DFT results

Calculations on monoclinic W4GeSi7 in Pm with PBE yield an electronic DOS in a window of about ±0.4 eV centered on the Fermi energy of 0.153 states/eV per atom.
With SCAN, we obtain for a two-dimensional structure of orthorhombic Hf2ZrTiN4Br4 in Fmm2 (1 ML) (remark: doubtful: it includes the strain energy of another functional's geometry) a ΔEf of -1.9 eV/atom.
With optB88-vdW, we obtain for a (010)-oriented orthorhombic Sr3P4 surface in Fdd2 (8.6 Å thin film) an IP of 3.4 eV.
With PBE, we obtain for monoclinic Zr2TiSi3O12 in P2 (remark: doubtful) a directional harmonic mean hole mass ⟨1/mh*⟩⁻¹ of 2.253 m_e.